Crystal & Symmetry & Case & Functional & Remark & Result \\
\hline
CuHg2InTe4 & Cm, No. 8 & - & MACE-MPA-0 (machine-learned potential) & - & volume 34 Å³/atom \\
MgHgZnTe3 & Cm, No. 8 & - & DFT (PBEsol) & without LO-TO splitting & highest zone-center phonon frequency 254 cm-1 \\
ZrAu4 & I4/m, No. 87 & - & hybrid DFT (HSE06) & - & density of states within about 0.4 eV of the Fermi level 0.315 states/eV per atom; highest zone-centre vibration of the computed cell 186.5 cm⁻¹ \\
lithium silicofluoride & P-31m, No. 162 & - & PET-MAD-S 1.6 (machine-learned potential) & - & volume 9 Å³/atom \\
LaY4Ta2O12 & Cm & - & hybrid DFT (HSE06) & doubtful: a missing or small moment may come from starting with too little spin, or none & computed band gap 0.0 eV \\
Pt2CuGa & I4/mmm, No. 139 & - & r2SCAN+SOC & - & density of states within about 0.2 eV of the Fermi level 0.249 states/eV per atom; mean Fermi velocity 9.457 10⁵ m/s \\
WAl2Cu & P4/mmm, No. 123 & on the lattice of WPt2Cu & DFT (r2SCAN) & doubtful & mean Fermi velocity 5.660 10⁵ m/s \\
Na2HgBr2Cl2 & Cmmm, No. 65 & - & DFT (LDA) & doubtful: it includes the strain energy of another functional's geometry & energy of mixing from Na2HgBr4 and Na2HgCl4 in the Cmmm structure -16.58 meV/atom \\
SiGe4C & P3m1 & +2.25% uniaxial strain along [1-100], other dimensions held & PET-MAD-S 1.6 (machine-learned potential) & - & energy relative to the unstrained cell 4.176 meV/atom; uniaxial stress, positive in tension 3.168 GPa \\
Nb2WTiSi4 & Pmm2 & - & DFT (r2SCAN) & - & computed band gap 0.0 eV \\
K3Lu3Se4S2 & C2/m, No. 12 & - & hybrid DFT (HSE06) & - & formation energy -1.9 eV/atom \\
In2Al5As4P3 & R3m, No. 160 & +1% biaxial strain in the (0001) plane, other dimensions held & PBE0+SOC & - & computed smallest direct gap 2.390 eV \\